Calculated properties

optB88-vdW on rev-vdW-DF2 geometries run on unmodified aluminum (111), ordered monolayer of the phosphonic acid C2H7O3P (R-PO(OH)2 → RPO3H* + ½ H2, R = ethyl) (remark: this kind of calculation missed its lab check) finished: grafting density giving the lowest per-molecule energy (of 3.63, 4.15 and 4.84) = 3.63 molecules/nm²
r2SCAN on r2SCAN+rVV10 geometries run on glassy Hf2Si2O5N2, reaction Si-N + H2 → Si-H + H-N of one molecule with one Si-N bond, mean over 3 typical bonds (remark: the same calculation in r2SCAN+rVV10 missed its lab check on reaction energies; a learned potential made the glass; the search is unsure in glasses with a metal; many such bonds gave no path; at some sites the attacked bond doesn't fully break) finished: ΔE_rxn (vs. free molecule + empty glass, negative = favourable) = 1.47 eV
harmonic transition-state theory on optB88-vdW//rev-vdW-DF2 run on reaction Sc(N(CH3)2)3* → Sc(CH3NCH2)(N(CH3)2)2* + H* on Sc/Si-terminated ScSi(010) (axes c < a < b) (remark: the same calculation in rev-vdW-DF2 missed its lab check on barriers; the barrier may be too low, as DFT didn't follow the whole path) finished: log10 of the rate constant of the forward reaction in s⁻¹ at 200 °C = 5.7, log10 of the rate constant of the forward reaction in s⁻¹ at 300 °C = 6.9, log10 of the rate constant of the forward reaction in s⁻¹ at 400 °C = 7.7, log10(k_rev/s⁻¹) at 300 °C, per site at unit coverages = 0.6, log10 of the reaction probability per incident gas molecule at 300 °C = 0.0
CCSD(T)//ωB97X-D3(BJ) run on gas-phase abstraction from Zn(CH3)2 by NH2 to form Zn(CH2)(CH3) and NH3 finished: ΔH of reaction at 298 K = -27.3 kJ mol⁻¹
r2SCAN+rVV10//rev-vdW-DF2 run on surface reaction NbBr5* → NbBr4* + Br* over Si-terminated NbSi2(10-12) with a preadsorbed Br density of 6.5 per nm², 1.53 nm² cell (remark: the same calculation in rev-vdW-DF2 missed its lab check on clean surfaces' barriers; the surface itself rearranges; the barrier may be far too high, as the top wasn't joined to the reactant; any barrier to entering the layer is left out; no saddle, as the path falls straight to the products) finished: barrier along the proposed path, relative to the gas-phase reactant = -0.15 eV
CCSD(T)//ωB97X-D3(BJ) run on the gas-phase ion-pair formation e⁻ + Rh(Me-amd) → Rh⁺ + Me-amd⁻ + e⁻, Me-amd: N,N'-dimethylacetamidinato (remark: not checked against measurements; a ground state's spin is unsure; spin-contaminated; an atom's spin-orbit lowering may be too small) finished: thermochemical threshold at 0 K = 8.72 eV
rev-vdW-DF2 run on hydroxylated α-Al2O3(0001), with 15.3 bridging OH per nm², ordered monolayer of the aminosilane C15H35NOSi (O-H* + R-SiMe2(NMe2) → O-SiMe2R* + HNMe2, R = 11-hydroxyundecyl) (remark: not checked against measurements; a small difference, which magnifies errors) finished: energy change per molecule added on taking the packing density from 2.04 to 2.56 per nm² (negative if energy is released) = -1.0 eV, energy change per molecule added on taking the packing density from 2.56 to 3.41 per nm² (negative if energy is released) = 2.4 eV
r2SCAN+rVV10//rev-vdW-DF2 run on reaction Pt(CH3)3(Cp)* + O* → Pt(cyclo[CCHCHCHCH])(CH3)3* + OH* on Pt(111) (remark: this method puts whole depositions too far uphill; an adsorbate's ring lies on the surface, and has nearly left its metal; a pose with a barely broken bond is lower) finished: reaction energy with each species adsorbed separately = -1.78 eV